ScGaAl2P4 [Pm]; r2SCAN; density: 2.793 g/cm³; mean distance to the nearest neighbour: 2.387 Å; lattice constant a: 6.387 Å; lattice constant b: 3.915 Å; lattice constant c: 13.91 Å; β of the conventional cell: 90.10 °
HfVN2 [P-6m2], (11-20) surface, 8.9 Å film; PBE; density of states within about 0.2 eV of the Fermi level: 0.572 states/eV per atom
chalcopyrite CuInS2 [I-42d], (110) surface, 7.9 Å film; PBE; surface energy: 0.39 J/m²
BiSbI6 [R3]; PBE+D3 (remark: doubtful: it includes the strain energy of another functional's geometry); energy of formation: -0.71 eV per atom
BiNbS2Se2 [Pm], sheet, 1 layer; PBE+D3(BJ); electron affinity: 5.26 eV
β-tin-type InSb [I-4m2], (100) surface, 17.4 Å film; LDA; work function: 4.34 eV [measured: InSb (zinc blende, F-43m): work function = 4.77 eV]
Ba4Nb2O9 [P63/m], Zr incorporated on the Nb sublattice, substitution level 1/4; PBEsol; net spin moment of the cell: 1 μB; largest spin moment on one atom: 0.136 μB
Pt2CdGa3 [Pn-3m]; PET-OMAD-S (machine-learned potential); transverse speed of sound in a polycrystal: 1.236 km/s; elastic Debye temperature: 158.4 K
alpha-quartz GeO2 [P3221], (0001) facet, film thickness 7.7 Å; PBE; electron affinity: 5.60 eV
InBNSb [R3m]; r2SCAN; density of states within about 0.2 eV of the Fermi level: 0.116 states/eV per atom
D019 WCo3, (0001) facet, film thickness 8.2 Å; r2SCAN; net moment: 0.49 μB per atom
NbLi [Pm-3m]; r2SCAN; volume: 15.2 Å³ per atom
ordered Mg0.5Zn0.5O [P3m1], Sb incorporated on the Mg sublattice (site 1 of 2), substitution level 1/8; PBE+D3 (remark: doubtful: it includes the strain energy of another functional's geometry); substitution energy: 5.44 eV
PtSTe [P-3m1], neutral S on the Pt site (next to 6 S), 24 atoms/cell; r2SCAN; density of states within about 0.4 eV of the Fermi level: 0.324 states/eV per atom
LiCuAg6O4 [I222]; MACE-MPA-0 (machine-learned potential) (remark: doubtful: the cell and its end members may not have kept one structure); energy of mixing from LiAg3O2 and CuAg3O2 in the Ibam structure: -4.624 meV/atom
GaAl6SiAs8 [P1], small pair separation; GFN1-xTB (tight binding); interaction energy of the pair (negative for attraction): -0.751 eV
CdS [P63/mmc], (10-10) surface, 6.6 Å film; PET-OMAD-S+D3(BJ) (machine-learned potential); surface energy: 0.80 J/m²
LiI3O8 [P-4]; SevenNet-0 (machine-learned potential); elastic constant C44: 6.92 GPa; highest zone-centre vibration of the computed cell: 771.3 cm⁻¹; Poisson's ratio (Hill average): 0.298; longitudinal speed of sound in a polycrystal: 2.604 km/s; transverse speed of sound in a polycrystal: 1.396 km/s; elastic Debye temperature: 184.8 K
Tl3AsSeS2 [Cm]; PBE0; calculated band gap: 2.13 eV
Zn2SSe [R3m], neutral Se-on-S antisite (site 2 of 2), 32-atom cell; r2SCAN; mean outward shift of the defect site's first shell of neighbours: 0.078 Å; largest shift of a host atom: 0.104 Å
BC2N [Pmm2], neutral N on the B site, 32-atom simulation cell, with respect to the elemental phases; PBE (remark: doubtful: it includes the strain energy of another functional's geometry); defect formation energy: 6.31 eV
Mn2CoIrSi2 [Pmc21]; LDA; density of states within about 0.4 eV of the Fermi level: 0.871 states/eV per atom; spin polarisation near the Fermi level: -7.99 %; largest spin moment on one atom: 2.614 μB; energy of mixing from MnCoSi and MnIrSi in the Pnma structure: 14.39 meV/atom
rutile TiO2, (001) facet, film thickness 5.9 Å; SevenNet-l3i5+D3(BJ) (machine-learned potential); surface energy: 1.29 J/m² [measured: TiO2 (rutile, P42/mnm): mean surface energy = 2.2 J/m² (anhydrous surface)]
α-cristobalite SiO2, (100) facet, film thickness 7.5 Å; BKS (force field); surface energy: 1.82 J/m² [measured: SiO2 (amorphous): mean surface energy = 0.259 J/m² (296 K, surface enthalpy, dried precipitated silica gel, heat of solution calorimetry)]